Calculated properties

Crystal & Symmetry & Theory & Result \\
\hline
Ca$_{3}$Bi$_{4}$ & Cmcm & r2SCAN+rVV10, with independent particles & thin-film extinction coefficient (k) at λ = 193 nm 1.93; n (film, λ = 193 nm) 1.07; film thickness required to reach an optical density of 3 at 193 nm 58 nm \\
YPtGa & Pnma & r2SCAN, with independent particles & thin-film extinction coefficient (k) at λ = 193 nm 1.79; n (film, λ = 193 nm) 1.52 \\
Gd3CuO6 & P-1 & r2SCAN+U with the gap of HSE06, with independent particles & thin-film extinction coefficient (k) at λ = 193 nm 0.52; n (film, λ = 193 nm) 2.09 \\
La$_{6}$N$_{5}$ & C2/m & r2SCAN, with independent particles & thin-film extinction coefficient (k) at λ = 193 nm 1.19; n (film, λ = 193 nm) 2.20; film thickness required to reach an optical density of 3 at 193 nm 88 nm \\
Ba2LuBiO6 & R-3 & r2SCAN with the gap of HSE06, with independent particles & thin-film extinction coefficient (k) at λ = 193 nm 0.03; n (film, λ = 193 nm) 2.25 \\
ErV4Al8 & I4/mmm & r2SCAN, with independent particles & thin-film extinction coefficient (k) at λ = 193 nm 2.69; n (film, λ = 193 nm) 1.50 \\
Ni$_{21}$Ga$_{2}$B$_{6}$ & Fm$\bar{3}$m & r2SCAN, with independent particles & thin-film extinction coefficient (k) at λ = 193 nm 1.97; n (film, λ = 193 nm) 1.49; film thickness required to reach an optical density of 3 at 193 nm 55 nm \\
YIr2Si2 & I4/mmm & r2SCAN, with independent particles & thin-film extinction coefficient (k) at λ = 193 nm 1.97; n (film, λ = 193 nm) 2.02 \\
La$_{5}$Fe$_{2}$B$_{6}$ & R$\bar{3}$m & r2SCAN+rVV10, with independent particles & thin-film extinction coefficient (k) at λ = 193 nm 1.85; n (film, λ = 193 nm) 1.24; film thickness required to reach an optical density of 3 at 193 nm 60 nm \\
SrCa$_{3}$Si$_{2}$ & P2$_{1}$/m & r2SCAN with the gap of HSE06, with independent particles & thin-film extinction coefficient (k) at λ = 193 nm 1.49; n (film, λ = 193 nm) 1.14 \\
anti-Th3P4-type Y$_{4}$Sb$_{3}$ & - & r2SCAN+rVV10, with independent particles & thin-film extinction coefficient (k) at λ = 193 nm 2.21; n (film, λ = 193 nm) 1.64; film thickness required to reach an optical density of 3 at 193 nm 49 nm \\